tetragonal Sr2Sc2O5 (space group No. 123), negative charge carriers (e⁻) / r2SCAN + SOC / Seebeck coefficient α for a doping density of 1e+18/cm³ at 600 K -551 uV/K / Seebeck coefficient α for a doping density of 1e+19/cm³ at 600 K -354 uV/K / Seebeck coefficient α for a doping density of 1e+20/cm³ at 600 K -169 uV/K / Seebeck coefficient α for a doping density of 1e+21/cm³ at 600 K -47 uV/K
Ag2GeTe3 (space group Cc), electrons / HSE06 + SOC / Seebeck coefficient α for a doping density of 1e+18/cm³ at 300 K -174 uV/K / Seebeck coefficient α for a doping density of 1e+19/cm³ at 300 K -65 uV/K / Seebeck coefficient α for a doping density of 1e+20/cm³ at 300 K -70 uV/K
monoclinic Cu2HgSnSe3S (space group No. 8) / r2SCAN meta-GGA (remark: may be too low, without LO-TO splitting) / frequency of the highest phonon mode 312 1/cm
orthorhombic BaLaCuTeS2 (space group No. 63), mobile holes (h⁺) / r2SCAN + SOC (remark: The undoped crystal's own electrons and holes change the coefficient by 10 μV/K or more up to 10¹⁸ per cm³ at 900 K, and the second set's often at heavier doping and lower temperature too. Those values hang on the gap, and on giving electrons and holes the same relaxation time. r2SCAN usually makes a gap too narrow. HSE06 gives these bands a gap of 1.60 eV) / Seebeck coefficient α for a doping density of 1e+18/cm³ at 300 K 542 uV/K / Seebeck coefficient α for a doping density of 1e+19/cm³ at 300 K 346 uV/K / Seebeck coefficient α for a doping density of 1e+20/cm³ at 300 K 159 uV/K / Seebeck coefficient α for a doping density of 1e+21/cm³ at 300 K 28 uV/K